DFT results

* monoclinic ordered Sn0.5Ge0.5O [Pc], biaxial ε∥ = +1%, (010) plane: rev-vdW-DF2 strong-absorption onset (α = 10 μm⁻¹) 2.921 eV, reflectivity R(λ = 589 nm) 23.71 %, refractive index n (λ = 589 nm) 2.896, extinction coefficient at 589 nm 0.062, refractive index n (λ = 193 nm) 1.533, extinction coefficient at 193 nm 1.215